Simulation summary

Formula & Space group & System & Functional & Remark & ω$_{max}$(Γ) [cm-1] \\
\hline
PbSnSeS & Pmm2, #25 & +3% biaxial strain in the (100) plane & LDA & without LO-TO splitting & 203 \\
MgZnSiO4 & Imma & - & PBEsol & without LO-TO splitting & 770 \\
CrMo$_4$ & R-3m, #166 & - & HSE06 & without LO-TO splitting & 279 \\
WZnAl$_2$ & I-4m2, #119 & at 5 GPa & HISS & without LO-TO splitting & 387 \\
Sn$_2$SiC & P3m1, #156 & +2% uniaxial strain along [0001], other dimensions held & r2SCAN & without LO-TO splitting & 523 \\
NbNi3 & Pm-3m & - & PET-OMat-S (machine-learned potential) & without LO-TO splitting & 241 \\
CoMn & Pm-3m, #221 & - & HSE12 & doubtful; without LO-TO splitting & 243 \\
CoNi$_7$ & Fm-3m, #225 & - & PBEsol & without LO-TO splitting & 311 \\